{"compound": "gold titanium nitride (Au2Ti6N5)", "space_group": "R-3m, rhombohedral", "method": "r2SCAN meta-GGA", "remark": "with spin-orbit coupling", "energy above competing phases [meV/atom]": 34}
{"compound": "samarium titanium oxide (Sm2TiO5)", "space_group": "Pnma, orthorhombic", "system": "(210)-oriented surface, against: GaAs", "method": "r2SCAN meta-GGA", "remark": "4f levels left out", "semilocal ionisation energy [eV]": 6.44, "semilocal electron affinity [eV]": 2.49}
{"compound": "calcium lanthanum aluminum bromide (CaLa2AlBr3)", "space_group": "P4/mmm, tetragonal", "method": "r²SCAN+rVV10", "formation energy [eV per atom]": -1.48}
{"compound": "calcium thorium germanide (CaTh4Ge5)", "space_group": "I4/m, tetragonal", "method": "r2SCAN meta-GGA", "net magnetic moment [μB per atom]": 0.00}
{"compound": "Na3SbO", "space_group": "Cm, monoclinic", "method": "r²SCAN+rVV10", "density [g/cm³]": 3.18, "energy above competing phases [meV/atom]": 65, "cohesive energy [eV/atom]": 2.85}
{"compound": "Ba2Y2(CN2)5", "space_group": "C2/m, monoclinic", "method": "HSE06 hybrid DFT", "calculated least direct gap [eV]": 3.37}
{"compound": "NaBiO3 (sodium bismuthate)", "space_group": "R-3c, rhombohedral", "method": "r2SCAN meta-GGA", "density [g/cm³]": 6.36, "energy above competing phases [meV/atom]": 15, "cohesive energy [eV/atom]": 3.64, "expt.": "NaBiO3 (R-3): density 6.5 g/cm³ (given as relative density)"}
{"compound": "PbAl2O4 (lead aluminate)", "space_group": "Ama2, orthorhombic", "method": "r2SCAN meta-GGA", "formation energy [eV per atom]": -2.71}
{"compound": "strontium lanthanum beryllium nitride (SrLa2BeN3)", "space_group": "P4/mmm, tetragonal", "system": "(210)-oriented surface", "method": "DFT (PBEsol)", "surface energy [J/m²]": 0.79}
{"compound": "NiGe(BO3)2", "space_group": "R-3", "method": "r²SCAN+U", "density [g/cm³]": 4.82, "energy above competing phases [meV/atom]": -12}
{"compound": "Mg-Ru-Ga compound MgRuGa2", "space_group": "Fm-3m, cubic", "method": "r2SCAN meta-GGA", "calculated band gap [eV]": 0.00}
{"compound": "BaRhPdInPb", "space_group": "P4/nmm, tetragonal", "system": "(102)-oriented surface", "method": "r2SCAN meta-GGA", "surface energy [J/m²]": 0.83}
{"compound": "nickel tin arsenide (Ni2SnAs)", "space_group": "Pbcm, orthorhombic", "method": "r²SCAN+rVV10", "shear modulus [GPa]": 55, "Young's modulus [GPa]": 145}
{"compound": "LiGaSe2", "space_group": "Pna21", "method": "r²SCAN+rVV10", "density [g/cm³]": 4.22, "energy above competing phases [meV/atom]": -73, "cohesive energy [eV/atom]": 3.55, "expt.": "density 4.24 g/cm³ (single crystal, calculated from X-ray cell)"}
{"compound": "barium scandium oxide (Ba2Sc2O5)", "space_group": "Ima2, orthorhombic", "method": "PBE0", "calculated least direct gap [eV]": 5.03, "calculated band gap with spin-orbit coupling [eV]": 5.02, "density [g/cm³]": 5.06, "energy above competing phases [meV/atom]": 24}
{"compound": "mercury beryllium rhodium selenide (Hg32Be7RhSe40)", "space_group": "P-4, tetragonal", "method": "r²SCAN+rVV10", "volume [Å³ per atom]": 26.2}
{"compound": "titanium ruthenium aluminum germanide (TiRu4AlGe2)", "space_group": "I4/mmm, tetragonal", "method": "r2SCAN meta-GGA", "bulk modulus [GPa]": 242}
{"compound": "potassium molybdenum oxide (KMo2O5)", "space_group": "P-1, triclinic", "system": "(001)-oriented surface", "method": "r2SCAN meta-GGA", "work function [eV]": 1.71}
{"compound": "Li31MnO8SeCl15", "space_group": "P4mm, tetragonal", "method": "r2SCAN meta-GGA", "remark": "the magnetic order is undecided", "net magnetic moment [μB per atom]": 0.09}
{"compound": "Li4Mg24Zn8Hf3O40", "space_group": "P1, triclinic", "method": "r2SCAN meta-GGA", "volume [Å³ per atom]": 9.6}
{"compound": "GeSi4C5", "space_group": "I-4, tetragonal", "method": "TASK", "calculated excess of the least direct gap over the band gap in TASK [eV]": 0.62}
{"compound": "Zn7Ge(SH)8Cl8", "space_group": "P1", "method": "r2SCAN meta-GGA", "depth of the self-trapped hole's level [eV]": 1.94, "hole self-trapping energy [eV]": 0.75}
{"compound": "Li2Mg3Ge2Se8", "space_group": "P-4, tetragonal", "method": "r2SCAN meta-GGA", "density [g/cm³]": 3.81, "energy above competing phases [meV/atom]": 31, "cohesive energy [eV/atom]": 3.41}
{"compound": "Co5Ni7", "space_group": "Cmmm", "method": "r2SCAN meta-GGA", "largest atomic moment [μB]": 2.03, "magnetisation [T]": 1.31, "size of the spin polarisation at Fermi level [%]": 67, "lead of parallel spins over the best other order [meV per magnetic atom]": 73}
{"compound": "strontium tin telluride (Sr3SnTe4)", "space_group": "R-3m, rhombohedral", "system": "point defect Na(Sr)", "method": "a hydrogen-like model (on r²SCAN's band mass)", "remark": "a hydrogen-like estimate", "defect's acceptor level, above the valence-band top [eV]": 0.02, "defect's deepest level, from the nearer band edge [eV]": 0.02}
{"compound": "Tb3Au3GeSb3", "space_group": "R3c, rhombohedral", "system": "(12-32)-oriented surface", "method": "r2SCAN meta-GGA", "surface energy [J/m²]": 0.94}
{"compound": "Nb4V3C6", "space_group": "R3", "system": "dilute O solute", "method": "r2SCAN meta-GGA", "heat of solution of O on C's site [eV]": -2.19, "heat of solution of O on C's site at saturation [eV]": 1.43, "change of volume by one atom of O on C's site [Å³]": -0.3}
{"compound": "Cs2Ge2SiO7", "space_group": "Pmn21, orthorhombic", "system": "(101)-oriented surface", "method": "r²SCAN+rVV10", "surface energy [J/m²]": 0.79}
{"compound": "CaAs2O4", "space_group": "P42/mbc, tetragonal", "method": "HSE06 hybrid DFT", "calculated band gap [eV]": 3.67}
{"compound": "PdGe64", "space_group": "R-3m", "system": "(0001) surface", "method": "r2SCAN meta-GGA", "surface energy [J/m²]": 1.17}
{"compound": "Sc3As2Te", "space_group": "I4/mmm, tetragonal", "system": "(110)-oriented surface", "method": "r2SCAN meta-GGA", "work function [eV]": 3.57}
{"compound": "barium palladium germanide (BaPd4Ge12)", "space_group": "Im-3, cubic", "method": "r2SCAN meta-GGA", "net magnetic moment [μB per atom]": 0.00}